Crystal & Symmetry & System & Functional & Remark & Result \\
\hline
trigonal Au₃Cu₅Sb₈ (gold copper antimonide) & P3̄m1 & +2% (0001) biaxial strain & DFT-PBEsol & - & density of states within about 0.4 eV of the Fermi level 0.429 states/eV per atom; energy relative to the unstrained cell 7.215 meV/atom; mean in-plane stress, positive in tension 3.014 GPa \\
tetragonal intermetallic ZrMoMnOs & I4̄m2 & - & DFT (LDA) & - & density of states within about 0.4 eV of the Fermi level 0.980 states/eV per atom; largest spin moment on one atom 0.819 μB \\
CaCeCoO4 & Aem2 & - & DFT (LDA) & doubtful & density of states within about 0.4 eV of the Fermi level 0.966 states/eV per atom; largest spin moment on one atom 0.000 μB; spin polarisation near the Fermi level 26.40 % \\
orthorhombic BaCu₂S₃ (barium copper sulfide) & Cmcm & at the lattice parameters of BaFe₂S₃ & DFT-PBE & - & density of states within about 0.4 eV of the Fermi level 0.747 states/eV per atom \\
γ-Cu₅Zn₈ & - & - & RPBE & doubtful & density of states within about 0.4 eV of the Fermi level 0.195 states/eV per atom \\
CuNiSe2 & P3m1 & - & DFT-r2SCAN & - & density of states within about 0.4 eV of the Fermi level 0.530 states/eV per atom \\
monoclinic intermetallic Fe₅Pt₃Ni₄ & Pm & +2.4% (001) biaxial strain & DFT-r2SCAN & - & density of states within about 0.4 eV of the Fermi level 0.703 states/eV per atom; spin polarisation near the Fermi level -59.96 %; largest spin moment on one atom 3.232 μB \\
orthorhombic Pb₃HfSn₂S₉ (lead hafnium tin sulfide) & Cmmm & - & DFT-PBE & doubtful & density of states within about 0.4 eV of the Fermi level 0.270 states/eV per atom \\
monoclinic NbVN₂ (niobium vanadium nitride) & Cm & - & DFT-PBEsol & - & density of states within about 0.4 eV of the Fermi level 0.183 states/eV per atom; energy relative to the Pmm2 order -8.687 meV/atom \\
monoclinic ordered MoReS₂.₅Se₁.₅ & Pm & +4.5% shear, axes [010] and [001] & PBE+D3(BJ) & doubtful: the cells may differ in a second way, such as a distortion that only some of them made, so their differences needn't come from the stated change & density of states within about 0.4 eV of the Fermi level 0.457 states/eV per atom; energy relative to the unstrained cell 3.207 meV/atom \\
MnFePtNi & Pmmm & - & DFT-PBEsol & - & density of states within about 0.4 eV of the Fermi level 0.903 states/eV per atom; largest spin moment on one atom 3.013 μB \\
Pt4Pb7Sb & R3 & - & WC & - & density of states within about 0.4 eV of the Fermi level 0.499 states/eV per atom \\
orthorhombic intermetallic Mn₆Pt₅Cu & Pmmm & -2.4% (010) biaxial strain & DFT-PBE & - & density of states within about 0.4 eV of the Fermi level 0.643 states/eV per atom; spin polarisation near the Fermi level -16.60 %; largest spin moment on one atom 3.772 μB; energy relative to the unstrained cell 6.424 meV/atom \\
Mn2CoNi & Pmmm & - & WC & - & density of states within about 0.4 eV of the Fermi level 1.298 states/eV per atom; largest spin moment on one atom 2.366 μB \\
orthorhombic intermetallic CoPt₃Ni₂Cu₆ & Pmm2 & +2.4% (100) biaxial strain & DFT-PBE & - & density of states within about 0.4 eV of the Fermi level 0.815 states/eV per atom; spin polarisation near the Fermi level -22.30 %; largest spin moment on one atom 1.711 μB \\
rhombohedral intermetallic RuCo & R3̄m & - & revPBE & - & density of states within about 0.4 eV of the Fermi level 1.380 states/eV per atom; largest spin moment on one atom 1.546 μB \\